When TiTa<sub>2</sub>Si<sub>6</sub> in C222 (ε_[010] = -1%, uniaxial) is calculated with PBEsol, the longest distance from Ta to its first shell of neighbours is 2.763 Å and the mean transverse strain is 0.145 %.
When Pb<sub>8</sub>Se<sub>7</sub>Te in C2/m (+1% isotropic strain within the (100) plane) is calculated with PBEsol, the volume is 29.1 Å³ per atom.
When ZrHfCl<sub>8</sub> in P2 (+3% biaxial strain parallel to (001), zero out-of-plane strain) is calculated with rev-vdW-DF2 (remark: doubtful), the hole mass (harmonic mean over directions) is 2.335 m_e.
We ran r2SCAN+SOC on Os<sub>3</sub>LuB<sub>2</sub> in P6/mmm (+0.8% isotropic strain within the (10-10) plane) and found that its density of states within about 0.2 eV of the Fermi level is 0.518 states/eV per atom.